DFT results

Zn2Rh3Ba (space group P6/mmm) (-2.4% biaxial strain parallel to (0001)) was studied in vdW-DF-C09, where its volume equals 17.2 Å³ per atom. Within MACE-MPA-0 (machine-learned potential), FeZr2Si3 (space group P63/mmc) is found to have a volume of 14.6 Å³ per atom. Within SevenNet-l3i5 (machine-learned potential), FeV2C2 (space group Cmc21) is found to have a volume of 9.3 Å³ per atom. Within r2SCAN meta-GGA, Cr2Sc2CSi2 (space group C2/m) (uniaxial strain ε = +2% along [001]) is found to have a volume of 14.3 Å³ per atom.